DFT results

Within PBEsol+DMFT, full-Heusler HfCo2Ga is found to have a largest long-lived d-shell local moment in the paramagnetic state of 0.408 Bohr magnetons and a max. d-shell μ_inst of 1.434 Bohr magnetons.

Within PBEsol+DMFT, SrPdAuSi2 in I-4m2 is found to have a largest long-lived d-shell local moment in the paramagnetic state of 0.019 Bohr magnetons, a max. d-shell μ_inst of 0.676 Bohr magnetons and a QP mass enhancement of 1.005.